Simulation summary

| Crystal | System | Theory | Remark | IIR per cell (E ⊥ surface) [km/mol] |
|---|---|---|---|---|
| α-cristobalite SiO2(101) with 4.9 single silanols per nm² | band of the O-H stretch of hydrogen-bonded OH bonded to Ge (the higher in wavenumber of 2 such; one mode per cell) at the reacting site before the step Ge-O-H* + Hf(NMe2)4 → Ge-O-Hf(NMe2)3* + HNMe2 (earlier: GeCl4 binds at O-H and loses Cl as HCl, then H2O replaces the grafted group's Cl with OH, releasing HCl (three times)), 1.6 nm² cell | DFT-PBEsol | not checked against measurements | 36 |